Computed values

Task: estimate the HSE06 result for a Ti interstitial defect in diamond cubic Si (Fd3̄m) (net charge +1, spin state S = 3/2, defect symmetry ~Td).
Answer: integrated spin density summed over all Si sites 1.37 electrons and integrated spin density summed over all Ti sites 1.63 electrons